Computed values

Calculations on the (010) face of AgHg2BS4 (Pmn21) (top layer S, then Ag, from the bulk band edges) with r²SCAN yield an ionization potential (IP) of 6.26 eV.
Calculations on the (01-12) surface of HgSnSe (P3m1) (ending in Se over Sn and, on the other side, ending in Hg over Sn) with r2SCAN+rVV10 yield an avg. surface energy γs of 0.35 J/m² and an average of the principal surface stresses (mean of both faces, tension positive) of 0.6 N/m.
Calculations on the (001) face of La2CrO6 (C2/c) (top layer LaO, then O) with r²SCAN yield an O surface-atom displacement along the outward normal, referenced to the slab center of 0.13 angstrom and a La surface-atom displacement along the outward normal, referenced to the slab center of -0.28 angstrom.
Calculations on Na_{i} diffusion in gallium sesquioxide (β-phase, q = +1) with r²SCAN (remark: this method missed its lab check) yield a diffusion barrier along [0 1 0] of 0.38 eV.
With r2SCAN+rVV10, we obtain for the (001) surface of La5Si2Bi2 (Cmce) (ending in 2 La over Si) a m_loc of the uppermost La sites of 0.15 μ_B.
With r2SCAN+U, we obtain for a random solid solution of Ni0.25Zn0.75TiO3 (R-3) an average volume per atom of 10.3 Å3/atom.
Calculations on the (010) face of SrMg2MnN4 (Pmn21) (top layer Mg2N2, then N) with r²SCAN yield a WF of 2.75 eV.
Calculations on a random alloy of Bi2Te2Se0.133S0.867 (R-3m) with r2SCAN+rVV10 yield an average volume per atom of 32.0 Å3/atom.
With r2SCAN with HSE06 band edges, we obtain for a vanadium atom occupying a La lattice site in LaAgOTe (P4/nmm) (Δμ at the growth limit of lowest defect ΔHf) (remark: further charges may be stable) an energy of defect formation with the Fermi level at the gap centre of 1.22 eV.
With r²SCAN, we obtain for the (010) face of NaCuZr2F11 (P-1) (top layer half a plane of CuF2, then F, from the bulk band edges) an ionization potential (IP) of 7.72 eV.
Calculations on the (110) surface of PtN2 (Pa-3) (ending in N over Pt (out of Pt2N2) and N, from the bulk band edges) with HSE06 yield an ionization potential (IP) of 5.63 eV.
Calculations on the (100) surface of KCu4S3 (P4/mmm) (ending in half a plane of Cu2S2 over KCu2S) with r²SCAN yield a WF of 5.16 eV.
Calculations on the (110) face of sodium aurate (Cmcm) (top layer Na, then 2 O, from the bulk band edges) with r²SCAN yield an E_vac − E_CBM of 3.38 eV.
With r²SCAN, we obtain for a neutral V_{In} center in Ca2InN (Cmcm) (under indium-rich conditions) a formation energy before relaxation of 1.48 eV.
Calculations on the (0001) face of TmCd2 (P6/mmm) (top layer 2 Cd, then Tm) with r²SCAN yield a WF of 4.19 eV.
With r²SCAN, we obtain for the Mg_{Ti}-Y_{Ti} complex in anatase titanium(IV) oxide (I41/amd) (remark: the host may rearrange around Mg_Ti–Y_Ti(+1); a lower state of Mg_Ti–Y_Ti(+1) may be missing; the host may rearrange around Mg_Ti–Y_Ti(0)) a (0/+) thermodynamic transition level above the valence band edge of 0.14 eV.
Calculations on CeAgAu (P-6m2) with r²SCAN yield a magnitude of the Ce spin magnetic moment with spin-orbit coupling of 1.11 μ_B and a net spin moment μS from a spin-orbit calculation of 1.33 μB per formula unit.
With r²SCAN, we obtain for the (100) face of Tl2Cu(SeO4)2·6H2O Tutton's salt (top layer 2 O, then Tl) a m_loc of the uppermost Cu sites of 0.75 μ_B.
With r²SCAN, we obtain for the (10-11) face of beta-yttrium trialuminide (top layer YAl, then Y) a WF of 3.24 eV.
Calculations on a N_{O} center in TiSnO4 (I41md) (8b (0, 0.2, 0.24)) with HSE06 yield a (−/0) thermodynamic transition level above the valence band edge of 1.60 eV and a (−/0) thermodynamic transition level below the conduction band edge of 1.84 eV.
Calculations on the (010) face of cadmium germanium nitride (Pna21) (top layer N, then CdGe, from the bulk band edges) with r²SCAN yield an ionization potential (IP) of 6.12 eV.
Calculations on the (101) surface of RbZn4(BO3)3 (P2/c) (ending in 2 O over Zn and B) with r²SCAN yield a calculated E_gap at the surface of 3.22 eV.
With r²SCAN, we obtain for the Zn_{Cu}-Zn_{Cu} complex in cuprite red copper oxide (remark: the host may rearrange around Zn_Cu–Zn_Cu(-1)) a (−/0) thermodynamic transition level above the valence band edge of 0.86 eV.
With r2SCAN+U, we obtain for the (10-1) face of double perovskite Nd2CoMnO6 (top layer O, then O and O) (remark: 4f levels left out) a calculated E_gap at the surface of 1.08 eV.